With r2SCAN on HSE06 geometries, we obtain for the Se–vacancy pair in c-Si (charge +1, spin 1/2, about Cs symmetry, nucleus: Si with 4 Si at 2.35 to 2.36 Å, 5.89 Å from the atom with the most spin) a spin-up minus spin-down electron count in the atom's Voronoi cell of 0.015 electrons.
With r2SCAN on HSE06 geometries, we obtain for P on Si's site next to interstitial N in 4H-SiC (P63mc) (4H polytype, charge +1, spin 1/2, on the quasi-cubic site of Si, about C1 symmetry, nucleus: C with 1 N at 1.36 Å, 1 P at 1.73 Å and 1 Si at 1.82 Å, with the most spin) a spin-up minus spin-down electron count in the atom's Voronoi cell of 0.658 electrons.